DFT results

HSE06 with independent particles run on rhombohedral CdMg₂O₆W (R3), wavelength: 589 finished: linear absorption coefficient at a wavelength of 589 nm from HSE06 hybrid-functional bands = 0 per μm, independent-particle optical dielectric constant from the HSE06 band structure = 4.04, constringence from HSE06 hybrid-functional bands = 26.0